DFT results

| Crystal | Case | Functional | Remark | Result |
|---|---|---|---|---|
| hydroxylated (101) face of α-cristobalite SiO2 with 4.9 OH nm⁻² present as single silanols | band of the O-H stretch of weakly hydrogen-bonded OH bonded to Si (2 modes per cell) at the reacting site before the step O-MoCl4* + BEt3 → O-MoEtCl3* + BEt2Cl (earlier: MoCl5 binds at O-H and loses Cl as HCl), slab model with a cell area of 1.6 nm² | r2SCAN+rVV10 | - | mean bond distance of the stretching bonds 0.968 angstrom; k∥ (Cartesian, interatomic, along the bond) 46.6 eV/Å²; hydrogen-bonding distance H···Cl/O 2.31 angstrom |
| (-111) facet of monoclinic HfO2 hydroxylated to 2.3 terminal and 2.3 bridging OH sites per nm² | band of the Hf-O stretch of O bonded to Hf and Si (mixed with the skeletal bend at Si bonded to two C, N and O; one mode per cell) at the reacting site after the step O-H* + SiMe2(NMe2)2 → O-SiMe2(NMe2)* + HNMe2, slab model with a cell area of 1.3 nm² | DFT-PBEsol | the product may have lower forms | mean bond distance of the stretching bonds 2.046 angstrom |
| 2×1-reconstructed (100) face of silicon with each row consisting of identically oriented NH2–Si–Si–H dimers | band of the Si-N stretch of NH2 bonded to Si (4 modes per cell) at the reacting site before the step N-H* + MoO2Cl2 → N-MoO2Cl* + HCl, slab model with a cell area of 1.2 nm² | DFT-PBEsol | - | mean bond distance of the stretching bonds 1.751 angstrom |
| β-Si3N4(0001) with 6.0 NH2 and 6.0 NH per nm² | band of the Si-N stretch of NH2 bonded to Si (mixed with the motion of the slab's own bonds; the higher in wavenumber of 2 such; 2 modes per cell) at the reacting site after the step N-HfCl(NH2)2* + NH3 → N-Hf(NH2)3* + HCl (earlier: HfCl4 binds at N-H and loses Cl as HCl, then NH3 replaces the grafted group's Cl with NH2, releasing HCl (twice)), 1.5 nm² cell | DFT-PBEsol | the product may have lower forms | mean bond distance of the stretching bonds 1.732 angstrom |
| amorphous InGaZnO4 with 6.9 OH per nm² | band of the antisymmetric W-F stretch of F bonded to W (one mode per cell) at the reacting site after the step O-H* + WF6 → O-WF5* + HF, 1.2 nm² cell | DFT-PBEsol | one small patch, and a learned potential made the glass; the product may have lower forms | mean bond distance of the stretching bonds 1.914 angstrom |
| clean Al(111) surface | band of the Al-N stretch of N bonded to Al and two C (mixed with the symmetric N-C stretch of CH3 bonded to N; one mode per cell) at the reacting site after the step Hf(NMe2)4 → Hf(NMe2)3* + NMe2*, slab model with a cell area of 1.1 nm² | rev-vdW-DF2 | the product may have lower forms | mean bond distance of the stretching bonds 1.847 angstrom |
| ruthenium(0001) carrying a quarter monolayer of oxygen in hcp hollows, (2×2) | band of the Ru-F stretch of F bonded to Ru and W (mixed with the skeletal bend at W bonded to five F and O; 2 modes per cell) at the reacting site after the step WF6 → WF5* + F*, slab model with a cell area of 1.0 nm² | rev-vdW-DF2 | the product may have lower forms | mean bond distance of the stretching bonds 2.233 angstrom |
| hydroxylated alpha-Al2O3 (0001) carrying 15.3 × 10¹⁴ bridging OH/cm² | band of the antisymmetric Ru-C stretch of C bonded to O and Ru (mixed with the skeletal bend at Ru bonded to six C and O; rock of CH3 bonded to C; the lower in wavenumber of 2 such; one mode per cell) at the reacting site after the step Ru(dmbd)(CO)3 → Ru(dmbd)(CO)2* + CO (dmbd = 2,3-dimethylbutadiene), slab model with a cell area of 1.4 nm² | DFT-PBEsol | the product may have lower forms | mean bond distance of the stretching bonds 1.869 angstrom |